Simulation summary

| Compound | Symmetry | Theory | Density of states N(E) averaged over approximately E_F ± 0.2 eV [states/eV per atom] | Average v_F [10⁵ m/s] |
|---|---|---|---|---|
| WSe3 | Pm-3m | PBEsol | 0.698 | 6.020 |